hydroxylated rutile SnO2(110), with 4.7 terminal OH and 4.7 bridging OH per nm², reaction O-H* + SnBr4 → O-SnBr3* + HBr (first ligand exchange), 1.29 nm² cell; r²SCAN+rVV10 (remark: sensitive to the slab's thickness); length of the new Sn-O bond in the product: 1.96 Å